DFT results

monoclinic WMoS3Se in Pm, sheet, 3L by PBE+D3(BJ) (remark: doubtful) => me* 0.51 m_e
AuReO4 in I41/a by PBEsol => me* 0.53 m_e
trigonal BaSr2Ti3O9 in P-3m1 by LAK => me* 0.65 m_e
trigonal K2NaNb3O9 in P3m1 by PBE => me* 0.86 m_e
orthorhombic CdAlCrS4 in Imma by LDA => me* 0.38 m_e
Hf2S3Se in Cm, sheet, 1 layer by rVV10 => me* 0.38 m_e
rhombohedral MgZnSe2 in R3m by PBE => me* 0.13 m_e
tetragonal Cs2PbCdBr2Cl4 in P4/mmm by PBE => me* 0.36 m_e